DFT results

wurtzite AlN, S-Sc pair (SN–ScAl), charge 0, spin 1/2, about Cs symmetry, nucleus: Sc with 4 N at 2.05 to 2.46 Å and 1 S at 2.39 Å, part of the defect and with the most spin / HSE06 (remark: not checked against measurements) / e²qQ/h of ⁴⁵Sc: -21.4 MHz / nuclear quadrupole coupling asymmetry η: 0.27